{"compound": "ZrS2/Al2Se3 heterobilayer with polar α-In2Se3-type Al2Se3", "system": "1×1 on 1×1 cells, the polar layer strained to fit, the polar layer's dipole towards ZrS2, which lies on its fourfold side", "method": "rev-vdW-DF2", "remark": "not checked against measurements; rough, as the gap is nearly or fully closed", "electrostatic potential offset of the upper vacuum from the lower vacuum [V]": 0.873}